HSEsol run on K2CuNbSe4 in Fddd finished: E_f = -1.06 eV/atom
r2SCAN meta-GGA run on Sm3Ga2Sn3 in Cmcm finished: E_f = -0.77 eV/atom
r2SCAN meta-GGA run on Sr2Rh12Sn7 in P-6 finished: E_f = -0.47 eV/atom
r2SCAN meta-GGA run on CaZnGa4 in P6/mmm finished: E_f = -0.24 eV/atom